DFT results

* Pt₆Co₇ (R-3m, no. 166): MACE-MPA-0 (machine-learned potential) c44 34.74 GPa, isotropic Poisson ratio (VRH) 0.397, polycrystalline longitudinal elastic wave velocity v_l 4.502 km/s, polycrystalline transverse sound velocity 1.860 km/s, elastic-constant Debye temperature T_D 264.9 K
* Nb₄B₂SnAs (P-6m2, no. 187): MACE-MPA-0 (machine-learned potential) c44 134.4 GPa, isotropic Poisson ratio (VRH) 0.270, polycrystalline longitudinal elastic wave velocity v_l 6.494 km/s, polycrystalline transverse sound velocity 3.644 km/s, elastic-constant Debye temperature T_D 483.4 K